First-principles data

According to DFT (r2SCAN), CdZn3B6O13 (space group R3m) has an enthalpy of formation of -2.25 eV/atom. As measured, BP (F-43m) has a shear modulus of 136 GPa and a Young's modulus of 324 GPa. At the r²SCAN+rVV10 level, BP (space group R3m) shows a modulus of rigidity of 174 GPa and a tensile modulus of 391 GPa. According to r²SCAN+rVV10, SiP4Se2 (space group P-1) has a total magnetic moment per atom of 0.00 μB/atom. According to DFT (r2SCAN), MgCoB4 (space group Pbam) has a B0 of 211 GPa.